DFT (PBEsol) run on 2×1-reconstructed (100) face of silicon with each row consisting of identically oriented NH2–Si–Si–H dimers, band of the twist of NH2 bonded to Hf and Si (one mode per cell) at the reacting site after the step N-H* + Hf(NEtMe)4 → N-Hf(NEtMe)3* + HNEtMe, 1.2 nm² surface cell (remark: not checked against measurements; the product may have lower forms; rough, from few k-points) finished: integrated IR absorption intensity per cell, summed over both in-plane polarisations = 160 km/mol
rev-vdW-DF2 run on α-cristobalite SiO2(101) with 4.9 single silanols per nm², band of the Si-O stretch of O bonded to Mo and Si (mixed with the Si-O stretch of OH bonded to Si; Mo-O stretch of O bonded to Mo and Si; one mode per cell) at the reacting site after the step O-MoCl4* + N2H4 → O-MoCl3(NHNH2)* + HCl (earlier: MoCl5 binds at O-H and loses Cl as HCl), 1.6 nm² cell (remark: not checked against measurements; the product may have lower forms) finished: IIR per cell (E ⊥ surface) = 140 km/mol